First-principles data

Within PBEsol ΔSCF on r2SCAN+rVV10 geometries, a C atom (in C9H27N3Sn; bonded to 3 H and C; one of 2 alike) of reacted Sn(iPr)(NMe2)3 (turned into C9H27N3Sn (with H2 from the slab, on O)) on α-cristobalite SiO2(101) with 4.9 single silanols per nm² (coverage 0.61 per nm²) (remark: its lab check passed, but had no case like this; other products may be lower) is found to have a C 1s BE (vs. E_vac of the adsorbate-free surface, one-point calibration to experiment) of 290.37 eV.